DFT results

VAs₂O₆ (P3̄1m, No. 162)
functional: the spin-polarised Bethe-Salpeter equation (on G0W0's levels from HSE06)
energy of the lowest d-d exciton by the Bethe-Salpeter equation: 1.02 eV